Within DFT (LDA), a neutral Si vacancy (site 3 of 5) in Sn3Si5CGe7 (space group Cm) (48-atom cell, from the pure elements) (remark: doubtful: it includes the strain energy of another functional's geometry) is found to have a formation energy of 2.5 eV.
A neutral As vacancy defect (site 2 of 2) in In6PAs2Sb3 (space group Cm, #8) (24-atom simulation cell, with respect to the elemental phases) was studied in r²SCAN+D3(BJ), where its formation energy equals 2.5 eV.